DFT results

monoclinic Hf₄CaSr₃O₁₂ [No. 6], antisite Hf on the Ca sublattice; HSE; (2+/0) level relative to the valence band maximum: 5.34 eV; (2+/0) level's depth below the conduction band minimum: 0.57 eV; (0/−) level relative to the valence band maximum: 5.69 eV; (0/−) level's depth below the conduction band minimum: 0.22 eV; (−/2−) level relative to the valence band maximum: 5.90 eV; (−/2−) level's depth below the conduction band minimum: 0.01 eV
rhombohedral In₄HgP₄S [No. 160], La incorporated on the Hg sublattice; r2SCAN+rVV10 with HSE06 band edges; (+/0) level relative to the valence band maximum: 1.16 eV; (+/0) level's depth below the conduction band minimum: 0.01 eV